DFT results

Formula, Symmetry, Functional, Result
U₃CaBa₄O₁₂, #12, r²SCAN+U, shortest U–O bond length 2.05 Å; shortest Ca–O bond length 2.33 Å; shortest Ba–O bond length 2.67 Å
C₅H₇BClNO₂, #7, r²SCAN + SOC, valence-band spin-splitting energy 7 meV; conduction band spin-splitting energy 0.00 meV
olivine-type ZnLi₂Cl₄, -, DFT (r2SCAN), shortest Zn–Cl bond length 2.23 Å; shortest Li–Cl bond length 2.52 Å
La5GeS5, C2/m, r²SCAN+rVV10, unscreened plasma energy of the conduction electrons 2.44 eV; smallest eigenvalue of the unscreened plasma frequency tensor 2.08 eV; lowest plasmon energy ħω_pl 10.97 eV; solar absorptivity of the opaque material 75 %; visible light transmittance of a 10 nm film 71 %; width of the hyperbolic region 0.00 eV
half-Heusler BiRhHf, -, DFT (r2SCAN), hafnium 5d occupation number per atom 2.9; occupied Hf 5d band centre relative to the VBM -2.38 eV; rhodium 4d occupation number per atom 8.4; occupied Rh 4d band centre relative to the VBM -2.89 eV; bismuth 6s occupation number per atom 1.6; occupied Bi 6s band centre relative to the VBM -11.69 eV
tetragonal W₅Si₃, -, DFT (r2SCAN), unscreened plasma frequency 3.63 eV; rms band velocity at the Fermi level 4.02 ×10⁵ m/s; ρ·λ 15.9 ×10⁻¹⁶ Ω m²; minimum unscreened plasma frequency 3.43 eV; max. plasma freq. 3.73 eV; product of bulk resistivity and mean free path (ρ0λ) along the optimal axis 15.2 ×10⁻¹⁶ Ω m²
PtCa₄O₆, #167, r²SCAN shifted to the HSE06 gap, long-wavelength refractive index 2.04; high-frequency relative permittivity 4.18; optical constant n at 589 nm 2.09; long-wavelength refractive-index anisotropy 0.040; refractive-index anisotropy at 589 nm 0.044; V-number 29
FeVO₄·H₂O, #2, r²SCAN+U shifted to the HSE06 gap, refractive index for 589 nm light polarised at an angle of 27° to the b-axis 2.08; n at 589 nm along the indicatrix axis 35° from the crystallographic c axis 2.13; n at 589 nm along the indicatrix axis 59° from the crystallographic c axis 2.16
C₁₈H₃₂Cl₂N₂O₄, #2, r²SCAN+rVV10, K/G 2.56; longitudinal wave velocity 3.79 km/s; transverse wave speed cT 1.92 km/s; mean acoustic wave velocity 2.16 km/s; θ_Debye 315 K; glass limit of κ_lat 1.0 W/m-K
In₃Y₂Ge₃, #47, DFT (r2SCAN), G 25.2 GPa; E-modulus 67.4 GPa; Poisson coefficient 0.34; density 6.91 g cm⁻³; incompressibility K 69.5 GPa; A^U 0.21
ZrIrSn, F-43m, DFT (r2SCAN), G 44.1 GPa; E-modulus 121 GPa; Poisson coefficient 0.37; density 10.4 g cm⁻³; incompressibility K 152 GPa; A^U 0.14
AlTl₃Cl₆, #36, r²SCAN+rVV10, electron density-of-states effective mass 0.98 mₑ; effective density of states for electrons at T = 300 K 2.4e+19 cm⁻³; energy separation between the two lowest conduction bands 0.30 eV; hole effective mass 9.8 mₑ; hole density-of-states effective mass 14 mₑ; effective density of states in the valence band at 300 K 1.3e+21 cm⁻³
Ag₇O₁₁N, #42, DFT (r2SCAN), PDOS(EF) of silver 4d orbitals per eV per atom of Ag 0.43; PDOS(EF) of nitrogen 2p orbitals per eV per atom of N 0.006; PDOS(EF) of oxygen 2p orbitals per eV per atom of O 0.37
AlAuLa, #44, DFT (r2SCAN), real dielectric function ε1(633 nm) 0.66; ε2 at 633 nm 18
CoFeTaHf, #216, DFT (r2SCAN), volume-normalized absorption cross section of a small nanosphere in water (400–700 nm) 11 μm²/μm³; volume-normalized absorption cross section of a small nanosphere in water (700–1350 nm) 6.1 μm²/μm³
V₄Si₄O₁₃, #2, r²SCAN+U, shortest Si–O bond length 1.58 Å; shortest V–O bond length 1.95 Å